First-principles data

At the r2SCAN+rVV10 level, Si(100) slab with H surface coverage of 3.4 atoms per square nanometre, built from the bare p(2×2) surface with buckled dimers (cell area 1.18 nm²) (remark: from a provisional projection) shows a mean ICOHP in the starting surface of the silicon–silicon back bonds that remain intact, surface Si subsequently bonded to 1 added H of -5.59 eV and a back-bond strength as mean ICOHP after modification, intact Si–Si bonds of surface Si bonded to 1 added H of -5.33 eV.